{"compound": "HfTiO4", "space_group": "P-1", "system": "electrons", "method": "HSE06+SOC", "remark": "The electrons are so heavy that they may hop rather than move in bands, which the calculation assumes", "Seebeck coefficient at 600 K and a carrier concentration of 1e+18 cm⁻³ [μV/K]": -826, "Seebeck coefficient at 600 K and a carrier concentration of 1e+19 cm⁻³ [μV/K]": -627, "Seebeck coefficient at 600 K and a carrier concentration of 1e+20 cm⁻³ [μV/K]": -429, "Seebeck coefficient at 600 K and a carrier concentration of 1e+21 cm⁻³ [μV/K]": -234}
{"compound": "ordered GeSe0.875S0.125", "space_group": "No. 2", "system": "free carriers (electrons)", "method": "HSE06+SOC", "Seebeck coefficient at 600 K and a carrier concentration of 1e+18 cm⁻³ [μV/K]": -630, "Seebeck coefficient at 600 K and a carrier concentration of 1e+19 cm⁻³ [μV/K]": -432, "Seebeck coefficient at 600 K and a carrier concentration of 1e+20 cm⁻³ [μV/K]": -239, "Seebeck coefficient at 600 K and a carrier concentration of 1e+21 cm⁻³ [μV/K]": -60}
{"compound": "magnesium telluride (MgTe)", "space_group": "No. 160", "system": "holes", "method": "HSE06+SOC", "Seebeck coefficient at 600 K and a carrier concentration of 1e+18 cm⁻³ [μV/K]": 634, "Seebeck coefficient at 600 K and a carrier concentration of 1e+19 cm⁻³ [μV/K]": 436, "Seebeck coefficient at 600 K and a carrier concentration of 1e+20 cm⁻³ [μV/K]": 242, "Seebeck coefficient at 600 K and a carrier concentration of 1e+21 cm⁻³ [μV/K]": 82}
{"compound": "rock-salt RbH", "space_group": "Fm-3m", "system": "holes", "method": "HSE06+SOC", "Seebeck coefficient at 600 K and a carrier concentration of 1e+18 cm⁻³ [μV/K]": 730, "Seebeck coefficient at 600 K and a carrier concentration of 1e+19 cm⁻³ [μV/K]": 532, "Seebeck coefficient at 600 K and a carrier concentration of 1e+20 cm⁻³ [μV/K]": 336, "Seebeck coefficient at 600 K and a carrier concentration of 1e+21 cm⁻³ [μV/K]": 158}
{"compound": "Ga(SO4)F", "space_group": "No. 15", "system": "free carriers (electrons)", "method": "HSE06+SOC", "Seebeck coefficient at 600 K and a carrier concentration of 1e+18 cm⁻³ [μV/K]": -496, "Seebeck coefficient at 600 K and a carrier concentration of 1e+19 cm⁻³ [μV/K]": -300, "Seebeck coefficient at 600 K and a carrier concentration of 1e+20 cm⁻³ [μV/K]": -126}
{"compound": "paraelectric antimony sulfide iodide", "space_group": "No. 62", "system": "holes", "method": "r2SCAN+SOC", "Seebeck coefficient at 600 K and a carrier concentration of 1e+18 cm⁻³ [μV/K]": 723, "Seebeck coefficient at 600 K and a carrier concentration of 1e+19 cm⁻³ [μV/K]": 525, "Seebeck coefficient at 600 K and a carrier concentration of 1e+20 cm⁻³ [μV/K]": 329, "Seebeck coefficient at 600 K and a carrier concentration of 1e+21 cm⁻³ [μV/K]": 150}
{"compound": "tetragonal Rb2KScF6", "system": "free carriers (electrons)", "method": "r2SCAN+SOC", "Seebeck coefficient at 600 K and a carrier concentration of 1e+18 cm⁻³ [μV/K]": -505, "Seebeck coefficient at 600 K and a carrier concentration of 1e+19 cm⁻³ [μV/K]": -309, "Seebeck coefficient at 600 K and a carrier concentration of 1e+20 cm⁻³ [μV/K]": -133, "Seebeck coefficient at 600 K and a carrier concentration of 1e+21 cm⁻³ [μV/K]": -42}
{"compound": "Cu2SiO3", "space_group": "No. 44", "system": "holes", "method": "r2SCAN+SOC", "remark": "The undoped crystal's own electrons and holes change the coefficient by 10 μV/K or more up to 10¹⁸ per cm³ at 600 K and up to 10¹⁹ at 900 K, and the second set's often at heavier doping and lower temperature too. Those values, of which some even have their sign reversed, hang on the gap, and on giving electrons and holes the same relaxation time. r2SCAN usually makes a gap too narrow. HSE06 gives these bands a gap of 2.34 eV; The holes are so heavy that they may hop rather than move in bands, which the calculation assumes", "Seebeck coefficient at 600 K and a carrier concentration of 1e+18 cm⁻³ [μV/K]": 825, "Seebeck coefficient at 600 K and a carrier concentration of 1e+19 cm⁻³ [μV/K]": 651, "Seebeck coefficient at 600 K and a carrier concentration of 1e+20 cm⁻³ [μV/K]": 453, "Seebeck coefficient at 600 K and a carrier concentration of 1e+21 cm⁻³ [μV/K]": 257}
{"compound": "LiGeNbO5", "space_group": "Pnma", "system": "holes", "method": "r2SCAN+SOC", "Seebeck coefficient at 600 K and a carrier concentration of 1e+18 cm⁻³ [μV/K]": 760, "Seebeck coefficient at 600 K and a carrier concentration of 1e+19 cm⁻³ [μV/K]": 562, "Seebeck coefficient at 600 K and a carrier concentration of 1e+20 cm⁻³ [μV/K]": 364, "Seebeck coefficient at 600 K and a carrier concentration of 1e+21 cm⁻³ [μV/K]": 167}
{"compound": "YRh3Si2", "space_group": "No. 74", "system": "holes", "method": "r2SCAN+SOC", "remark": "The undoped crystal's own electrons and holes change the coefficient by 10 μV/K or more up to 10²¹ per cm³ at 300 K, up to 10²¹ at 600 K and up to 10²¹ at 900 K, and the second set's often at heavier doping and lower temperature too. Those values hang on the overlap, and on giving electrons and holes the same relaxation time", "Seebeck coefficient at 600 K and a carrier concentration of 1e+18 cm⁻³ [μV/K]": 14, "Seebeck coefficient at 600 K and a carrier concentration of 1e+19 cm⁻³ [μV/K]": 14, "Seebeck coefficient at 600 K and a carrier concentration of 1e+20 cm⁻³ [μV/K]": 14, "Seebeck coefficient at 600 K and a carrier concentration of 1e+21 cm⁻³ [μV/K]": 15}
{"compound": "Mg2GaSbN4", "space_group": "No. 31", "system": "free carriers (electrons)", "method": "HSE06+SOC", "Seebeck coefficient at 600 K and a carrier concentration of 1e+18 cm⁻³ [μV/K]": -387, "Seebeck coefficient at 600 K and a carrier concentration of 1e+19 cm⁻³ [μV/K]": -198, "Seebeck coefficient at 600 K and a carrier concentration of 1e+20 cm⁻³ [μV/K]": -64}
{"compound": "ordered Sr0.25Ca0.75Te", "space_group": "No. 65", "system": "holes", "method": "r2SCAN+SOC", "Seebeck coefficient at 600 K and a carrier concentration of 1e+18 cm⁻³ [μV/K]": 544, "Seebeck coefficient at 600 K and a carrier concentration of 1e+19 cm⁻³ [μV/K]": 348, "Seebeck coefficient at 600 K and a carrier concentration of 1e+20 cm⁻³ [μV/K]": 165, "Seebeck coefficient at 600 K and a carrier concentration of 1e+21 cm⁻³ [μV/K]": 51}
{"compound": "ScAl2CON", "space_group": "No. 166", "system": "free carriers (electrons)", "method": "r2SCAN+SOC", "remark": "The undoped crystal's own electrons and holes change the coefficient by 10 μV/K or more up to 10¹⁹ per cm³ at 600 K and up to 10²⁰ at 900 K, and the second set's often at heavier doping and lower temperature too. Those values, of which some even have their sign reversed, hang on the gap, and on giving electrons and holes the same relaxation time. r2SCAN usually makes a gap too narrow. HSE06 gives these bands a gap of 1.08 eV", "Seebeck coefficient at 600 K and a carrier concentration of 1e+18 cm⁻³ [μV/K]": 170, "Seebeck coefficient at 600 K and a carrier concentration of 1e+19 cm⁻³ [μV/K]": -260, "Seebeck coefficient at 600 K and a carrier concentration of 1e+20 cm⁻³ [μV/K]": -336, "Seebeck coefficient at 600 K and a carrier concentration of 1e+21 cm⁻³ [μV/K]": -165}
{"compound": "scheelite SrWO4", "space_group": "I41/a", "system": "electrons", "method": "HSE06+SOC", "Seebeck coefficient at 600 K and a carrier concentration of 1e+18 cm⁻³ [μV/K]": -770, "Seebeck coefficient at 600 K and a carrier concentration of 1e+19 cm⁻³ [μV/K]": -572, "Seebeck coefficient at 600 K and a carrier concentration of 1e+20 cm⁻³ [μV/K]": -376, "Seebeck coefficient at 600 K and a carrier concentration of 1e+21 cm⁻³ [μV/K]": -191}
{"compound": "bismuth(III) telluride (Bi2Te3)", "space_group": "No. 42", "system": "holes", "method": "HSE06+SOC", "Seebeck coefficient at 600 K and a carrier concentration of 1e+18 cm⁻³ [μV/K]": -72, "Seebeck coefficient at 600 K and a carrier concentration of 1e+19 cm⁻³ [μV/K]": 45, "Seebeck coefficient at 600 K and a carrier concentration of 1e+20 cm⁻³ [μV/K]": 228, "Seebeck coefficient at 600 K and a carrier concentration of 1e+21 cm⁻³ [μV/K]": 87}
{"compound": "C16H11Cl4CsO6", "space_group": "No. 2", "system": "holes", "method": "r2SCAN+SOC", "remark": "The holes are so heavy that they may hop rather than move in bands, which the calculation assumes", "Seebeck coefficient at 600 K and a carrier concentration of 1e+18 cm⁻³ [μV/K]": 750, "Seebeck coefficient at 600 K and a carrier concentration of 1e+19 cm⁻³ [μV/K]": 552, "Seebeck coefficient at 600 K and a carrier concentration of 1e+20 cm⁻³ [μV/K]": 353, "Seebeck coefficient at 600 K and a carrier concentration of 1e+21 cm⁻³ [μV/K]": 145}
{"compound": "MgCd2Se3", "space_group": "Imm2", "system": "electrons", "method": "HSE06+SOC", "Seebeck coefficient at 600 K and a carrier concentration of 1e+18 cm⁻³ [μV/K]": -346, "Seebeck coefficient at 600 K and a carrier concentration of 1e+19 cm⁻³ [μV/K]": -164, "Seebeck coefficient at 600 K and a carrier concentration of 1e+20 cm⁻³ [μV/K]": -50}
{"compound": "Rb2Be2Si2O7", "space_group": "No. 34", "system": "holes", "method": "HSE06+SOC", "Seebeck coefficient at 600 K and a carrier concentration of 1e+18 cm⁻³ [μV/K]": 769, "Seebeck coefficient at 600 K and a carrier concentration of 1e+19 cm⁻³ [μV/K]": 571, "Seebeck coefficient at 600 K and a carrier concentration of 1e+20 cm⁻³ [μV/K]": 374, "Seebeck coefficient at 600 K and a carrier concentration of 1e+21 cm⁻³ [μV/K]": 187}
{"compound": "BiGaCl4", "space_group": "No. 15", "system": "holes", "method": "HSE06+SOC", "Seebeck coefficient at 600 K and a carrier concentration of 1e+18 cm⁻³ [μV/K]": 742, "Seebeck coefficient at 600 K and a carrier concentration of 1e+19 cm⁻³ [μV/K]": 543, "Seebeck coefficient at 600 K and a carrier concentration of 1e+20 cm⁻³ [μV/K]": 346, "Seebeck coefficient at 600 K and a carrier concentration of 1e+21 cm⁻³ [μV/K]": 156}
{"compound": "cesium tetrafluoroaurate (CsAuF4)", "space_group": "No. 71", "system": "free carriers (electrons)", "method": "r2SCAN+SOC", "Seebeck coefficient at 600 K and a carrier concentration of 1e+18 cm⁻³ [μV/K]": -771, "Seebeck coefficient at 600 K and a carrier concentration of 1e+19 cm⁻³ [μV/K]": -572, "Seebeck coefficient at 600 K and a carrier concentration of 1e+20 cm⁻³ [μV/K]": -374, "Seebeck coefficient at 600 K and a carrier concentration of 1e+21 cm⁻³ [μV/K]": -171}
{"compound": "AgSeF5", "space_group": "No. 9", "system": "holes", "method": "HSE06+SOC", "remark": "The holes are so heavy that they may hop rather than move in bands, which the calculation assumes", "Seebeck coefficient at 600 K and a carrier concentration of 1e+18 cm⁻³ [μV/K]": 827, "Seebeck coefficient at 600 K and a carrier concentration of 1e+19 cm⁻³ [μV/K]": 628, "Seebeck coefficient at 600 K and a carrier concentration of 1e+20 cm⁻³ [μV/K]": 430, "Seebeck coefficient at 600 K and a carrier concentration of 1e+21 cm⁻³ [μV/K]": 229}
{"compound": "MgP2O6", "space_group": "C2/c", "system": "electrons", "method": "HSE06+SOC", "Seebeck coefficient at 600 K and a carrier concentration of 1e+18 cm⁻³ [μV/K]": -495, "Seebeck coefficient at 600 K and a carrier concentration of 1e+19 cm⁻³ [μV/K]": -300, "Seebeck coefficient at 600 K and a carrier concentration of 1e+20 cm⁻³ [μV/K]": -125}
{"compound": "CdBeTe2", "space_group": "No. 8", "system": "free carriers (electrons)", "method": "r2SCAN+SOC", "Seebeck coefficient at 600 K and a carrier concentration of 1e+18 cm⁻³ [μV/K]": -622, "Seebeck coefficient at 600 K and a carrier concentration of 1e+19 cm⁻³ [μV/K]": -426, "Seebeck coefficient at 600 K and a carrier concentration of 1e+20 cm⁻³ [μV/K]": -240, "Seebeck coefficient at 600 K and a carrier concentration of 1e+21 cm⁻³ [μV/K]": -96}
{"compound": "silver thioarsenate (Ag3AsS4)", "space_group": "No. 31", "system": "free carriers (electrons)", "method": "HSE06+SOC", "Seebeck coefficient at 600 K and a carrier concentration of 1e+18 cm⁻³ [μV/K]": -389, "Seebeck coefficient at 600 K and a carrier concentration of 1e+19 cm⁻³ [μV/K]": -201, "Seebeck coefficient at 600 K and a carrier concentration of 1e+20 cm⁻³ [μV/K]": -69}
{"compound": "CaPd2F6", "space_group": "No. 15", "system": "holes", "method": "r2SCAN+SOC", "remark": "The undoped crystal's own electrons and holes change the coefficient by 10 μV/K or more up to 10¹⁹ per cm³ at 900 K, and the second set's often at heavier doping and lower temperature too. Those values hang on the gap, and on giving electrons and holes the same relaxation time. r2SCAN usually makes a gap too narrow. HSE06 gives these bands a gap of 2.71 eV", "Seebeck coefficient at 600 K and a carrier concentration of 1e+18 cm⁻³ [μV/K]": 723, "Seebeck coefficient at 600 K and a carrier concentration of 1e+19 cm⁻³ [μV/K]": 531, "Seebeck coefficient at 600 K and a carrier concentration of 1e+20 cm⁻³ [μV/K]": 332, "Seebeck coefficient at 600 K and a carrier concentration of 1e+21 cm⁻³ [μV/K]": 135}
{"compound": "Be2GeSiN4", "space_group": "No. 82", "system": "holes", "method": "HSE06+SOC", "Seebeck coefficient at 600 K and a carrier concentration of 1e+18 cm⁻³ [μV/K]": 735, "Seebeck coefficient at 600 K and a carrier concentration of 1e+19 cm⁻³ [μV/K]": 537, "Seebeck coefficient at 600 K and a carrier concentration of 1e+20 cm⁻³ [μV/K]": 342, "Seebeck coefficient at 600 K and a carrier concentration of 1e+21 cm⁻³ [μV/K]": 166}
{"compound": "Cd2SnGeAs4", "space_group": "I-4", "system": "electrons", "method": "r2SCAN+SOC", "remark": "The undoped crystal's own electrons and holes change the coefficient by 10 μV/K or more up to 10¹⁸ per cm³ at 600 K and up to 10¹⁸ at 900 K, and the second set's often at heavier doping and lower temperature too. Those values hang on the gap, and on giving electrons and holes the same relaxation time. r2SCAN usually makes a gap too narrow. HSE06 gives these bands a gap of 0.39 eV", "Seebeck coefficient at 600 K and a carrier concentration of 1e+18 cm⁻³ [μV/K]": -90, "Seebeck coefficient at 600 K and a carrier concentration of 1e+19 cm⁻³ [μV/K]": -68}
{"compound": "hexagonal bismuth(III) phosphate", "space_group": "No. 152", "system": "holes", "method": "r2SCAN+SOC", "Seebeck coefficient at 600 K and a carrier concentration of 1e+18 cm⁻³ [μV/K]": 794, "Seebeck coefficient at 600 K and a carrier concentration of 1e+19 cm⁻³ [μV/K]": 595, "Seebeck coefficient at 600 K and a carrier concentration of 1e+20 cm⁻³ [μV/K]": 397, "Seebeck coefficient at 600 K and a carrier concentration of 1e+21 cm⁻³ [μV/K]": 205}
{"compound": "HfTi2O6", "space_group": "No. 12", "system": "free carriers (electrons)", "method": "HSE06+SOC", "Seebeck coefficient at 600 K and a carrier concentration of 1e+18 cm⁻³ [μV/K]": -687, "Seebeck coefficient at 600 K and a carrier concentration of 1e+19 cm⁻³ [μV/K]": -489, "Seebeck coefficient at 600 K and a carrier concentration of 1e+20 cm⁻³ [μV/K]": -296, "Seebeck coefficient at 600 K and a carrier concentration of 1e+21 cm⁻³ [μV/K]": -129}
{"compound": "Cu2ZnSnTeSe3", "space_group": "No. 8", "system": "free carriers (electrons)", "method": "r2SCAN+SOC", "remark": "The undoped crystal's own electrons and holes change the coefficient by 10 μV/K or more up to 10¹⁹ per cm³ at 300 K, up to 10¹⁹ at 600 K and up to 10²⁰ at 900 K, and the second set's often at heavier doping and lower temperature too. Those values hang on the overlap, and on giving electrons and holes the same relaxation time. r2SCAN can close a real gap. HSE06 gives these bands a gap of 0.48 eV", "Seebeck coefficient at 600 K and a carrier concentration of 1e+18 cm⁻³ [μV/K]": -47, "Seebeck coefficient at 600 K and a carrier concentration of 1e+19 cm⁻³ [μV/K]": -74, "Seebeck coefficient at 600 K and a carrier concentration of 1e+20 cm⁻³ [μV/K]": -104}
{"compound": "Ag2HfAs2O6", "space_group": "No. 12", "system": "free carriers (electrons)", "method": "HSE06+SOC", "Seebeck coefficient at 600 K and a carrier concentration of 1e+18 cm⁻³ [μV/K]": -512, "Seebeck coefficient at 600 K and a carrier concentration of 1e+19 cm⁻³ [μV/K]": -316, "Seebeck coefficient at 600 K and a carrier concentration of 1e+20 cm⁻³ [μV/K]": -139, "Seebeck coefficient at 600 K and a carrier concentration of 1e+21 cm⁻³ [μV/K]": -48}
{"compound": "alpha-LAH", "system": "free carriers (electrons)", "method": "HSE06+SOC", "Seebeck coefficient at 600 K and a carrier concentration of 1e+18 cm⁻³ [μV/K]": -636, "Seebeck coefficient at 600 K and a carrier concentration of 1e+19 cm⁻³ [μV/K]": -439, "Seebeck coefficient at 600 K and a carrier concentration of 1e+20 cm⁻³ [μV/K]": -252, "Seebeck coefficient at 600 K and a carrier concentration of 1e+21 cm⁻³ [μV/K]": -112}